DFT results

According to HSE, the B_C–H complex near the interface between SiO2 and the polar faces of 4H-SiC (1.3 Å into the 4H-SiC from interface 1, the Si face, (0001), of 4H-SiC against SiO2) (remark: one site in one model; shallow levels aren't counted; its depth differs with its charge) has a stable charge state q at EF = EV (4H-SiC) of 1 e and a thermodynamically stable charge state with the Fermi level at the 4H-SiC CBM of 0.00 e.